Calculated properties

formula, space group, system, method, remark, result
In3Ga3Sb2P4, Cm, -0.8% (001) biaxial strain, CHGNet 0.3.0+D3(BJ) (machine-learned potential), -, energy relative to the unstrained structure 0.375 meV/atom; ⟨σ_∥⟩ (tension positive) -0.346 GPa
YbNi4Zn intermetallic, F-43m, fixed YbNi4Au cell, HSE06, doubtful, mean density of states in a window of roughly ±0.2 eV centred on E_F 0.484 states/eV per atom; spin polarization around the Fermi energy -60.56 %
Mo2CrMn3 intermetallic, R-3m, -, HSE06, -, theoretical energy band gap 0.00 eV
LuRuIn5, P4/mmm, -, r²SCAN, -, mean density of states in a window of roughly ±0.2 eV centred on E_F 0.381 states/eV per atom
yttrium scandium copper silicide YSc3Cu4Si4, C2/m, -, PBEsol, -, mean density of states in a window of roughly ±0.4 eV centred on E_F 0.464 states/eV per atom; polycrystalline shear modulus in the Voigt-Reuss-Hill approximation 62.34 GPa; Hill-averaged Young's modulus 157.6 GPa; largest normal-mode wavenumber at the simulation cell's Brillouin-zone center 371.9 1/cm; ν_VRH 0.264; longitudinal sound velocity v_l (polycrystalline) 6.186 km s⁻¹
zinc hafnium nitride ZnHfN2, I-42d, -, HSEsol, -, theoretical energy band gap 3.18 eV
ordered Ga0.5Al0.5P0.5Sb0.5, P2221, -, PET-MAD-S 1.6 (machine-learned potential), -, polycrystalline shear modulus in the Voigt-Reuss-Hill approximation 35.49 GPa; Hill-averaged Young's modulus 89.47 GPa; largest normal-mode wavenumber at the simulation cell's Brillouin-zone center 381.1 1/cm; ν_VRH 0.261; Vickers hardness H_V from an empirical formula 5.359 GPa; longitudinal sound velocity v_l (polycrystalline) 5.092 km s⁻¹
vanadium lead oxide VPbO2, R-3m, under uniaxial strain of -2% in the [11-20] direction, optB88-vdW, -, mean density of states in a window of roughly ±0.2 eV centred on E_F 0.832 states/eV per atom; mean Fermi speed 2.366 10⁵ m/s; spin polarization around the Fermi energy 89.29 %; maximum spin magnetic moment on a single atom 1.669 μB